1. Cs2PbBr2ClI (space group I4mm, tetragonal): r2SCAN meta-GGA (remark: doubtful: the cell and its end members may not have kept one structure) energy of mixing from Cs2PbBr3I and Cs2PbCl3I in the I4mm structure 14.86 meV/atom